First-principles data

| Crystal | Symmetry | System | Method | Solution energy of Si [eV] | Heat of solution of silicon at its solubility limit [eV] | Misfit volume of Si [Å^3] |
|---|---|---|---|---|---|---|
| orthorhombic tricobalt carbide (Co3C) | Pnma | dilute solid solution of silicon | r²SCAN | -0.24 | 0.72 | 8.4 |
| rhombohedral TaHfC2 | R-3m | dilute solid solution of silicon | r²SCAN | 2.69 | 3.29 | -3.5 |